Simulation summary

Compound & Space group & Functional & Mean Bader charge (Ni) [e] & Mean Bader charge (Pt) [e] & Mean Bader charge (Al) [e] \\
\hline
Al3 Ni2 Pt1 & No. 123 & DFT (r2SCAN) & -1.81 & -2.16 & 1.93 \\